First-principles data

HSE06 ΔSCF on r2SCAN+rVV10 geometries predicts that a surface O atom (bonded to O and 3 Hf; 4.7 Å below the adsorbate-free surface's top heavy atom; one of 2 alike) beside reacted ClF3 (split into ClF2 (on Hf) and F (on Hf)) on a-HfO2 with F coverage of 6.7 nm⁻² (coverage 0.84 per nm²) (remark: its lab check passed, but had no case like this; one small patch, and a learned potential made the glass; the surface is metastable, as it has a lower form; other products may be lower; less sure, as electrons probably drifted into a level that the hole pulls down) has an O 1s binding energy (referenced to the vacuum level of the adsorbate-free surface, calibrated to one measured line) of 538.24 eV and an O 1s core-level shift with respect to the substrate line of 2.61 eV.

PBEsol ΔSCF on r2SCAN+rVV10 geometries gives a surface O atom (bonded to H and 3 Y; 0.2 Å above the adsorbate-free surface's top heavy atom) beside reacted acetylacetone (enol) (split into C5H7O2 (on Y) and H (on O)) on clean bixbyite Y2O3(111) surface (coverage 0.52 per nm²) (remark: its lab check passed, but had no case like this; other products may be lower) an O 1s binding energy (referenced to the vacuum level of the adsorbate-free surface, calibrated to one measured line) of 536.55 eV and an O 1s core-level shift with respect to the substrate line of 2.50 eV.

PBEsol ΔSCF on r2SCAN+rVV10 geometries predicts that a surface O atom (bonded to 2 Zr, and to Ta of the adsorbate; 0.1 Å above the adsorbate-free surface's top heavy atom) beside intact adsorbed Ta(NMe2)5 on bare, unpassivated (-111) surface of the monoclinic polymorph of ZrO2 (coverage 0.75 per nm²) (remark: its lab check passed, but had no case like this; partly dissociated, with a bond stretched by over 18%) has an O 1s binding energy (referenced to the vacuum level of the adsorbate-free surface, calibrated to one measured line) of 535.13 eV and an O 1s core-level shift with respect to the substrate line of -0.21 eV.

r2SCAN ΔSCF on r2SCAN+rVV10 geometries gives an O atom (in C4H10GaO3; bonded to C and O) of the adsorbed product of the step O-GaEt2* + O3 → O-GaEt(CH2CH2-OOOH)* (earlier: GaEt3 binds at O-H and loses Et as C2H6) on α-cristobalite SiO2(101) surface with 4.9 single silanol groups per nm² (coverage 0.61 per nm²) (remark: its lab check passed, but had no case like this; the product may have lower forms; less sure, as electrons probably drifted into a level that the hole pulls down) an O 1s binding energy (referenced to the vacuum level of the adsorbate-free surface, calibrated to one measured line) of 538.78 eV, an O 1s core-level shift with respect to the substrate line of 0.81 eV and an O 1s XPS shift due to final-state effects, measured from the substrate's own peak of -0.51 eV.